Computed values

Task: estimate the rev-vdW-DF2 result for SiCl3F(ads) → SiCl2F(ads) + Cl(ads) on NiSi(111) with mixed Ni/Si termination (remark: not checked against measurements).
Answer: reaction energy E_rxn, non-interacting separate adsorbates -1.43 eV

Task: estimate the r²SCAN+rVV10//rev-vdW-DF2 result for the CH3CHCH2* → CH3CHCH* + H* step on the Si-terminated PtSi(011) slab (axes b < a < c) (remark: not checked against measurements).
Answer: reaction energy E_rxn, non-interacting separate adsorbates 0.22 eV